DFT results

Within r2SCAN+U, Mo₃GaNaO₈ [No. 186] is found to have a density of 5.75 g/cm³ and an energy above competing phases of 139 meV/atom.
CsInSb2As2 [C2221] was studied in r2SCAN+rVV10, where its density equals 4.97 g/cm³, its energy above competing phases equals 20 meV/atom and its cohesive energy equals 2.87 eV/atom.
LuCuZnAs2 [Pnma] was studied in r²SCAN, where its density equals 8.10 g/cm³, its energy above competing phases equals 189 meV/atom and its cohesive energy equals 3.67 eV/atom.
GaSbSe₃ [No. 160] was studied in r2SCAN+rVV10, where its density equals 5.39 g/cm³, its energy above competing phases equals 75 meV/atom and its cohesive energy equals 3.20 eV/atom.
Within r²SCAN, CrN₂ [No. 194] is found to have a density of 5.69 g/cm³, an energy above competing phases of 235 meV/atom and a cohesive energy of 4.70 eV/atom.
Zn₉Cu₂Ba [No. 141] was studied in r²SCAN, where its density equals 7.34 g/cm³, its energy above competing phases equals 10 meV/atom, its cohesive energy equals 2.11 eV/atom and its states at Fermi level equals 0.30 per eV per atom.
Nb₄TiLa₄O₁₅ [No. 167] was studied in r²SCAN, where its density equals 6.28 g/cm³, its energy above competing phases equals 124 meV/atom, its cohesive energy equals 6.90 eV/atom and its states at Fermi level equals 0.38 per eV per atom.
PbSb [No. 194] was studied in DFT-LDA, where its density equals 9.08 g/cm³, its energy above competing phases equals 90 meV/atom and its states at Fermi level equals 0.58 per eV per atom.
Within r2SCAN+rVV10, GeS2 [Pbam] is found to have a density of 3.16 g/cm³ and a cohesive energy of 3.76 eV/atom. As measured, GeS2 (orthorhombic, Fdd2) has a density of 2.94 g/cm³ (single crystal). As measured, GeS2 (phase not stated) has a cohesive energy of 3.63 eV per atom (heats of formation).
Within r²SCAN, SnTiZr₄O₁₂ [No. 4] is found to have a density of 5.74 g/cm³, an energy above competing phases of 51 meV/atom and a cohesive energy of 6.91 eV/atom.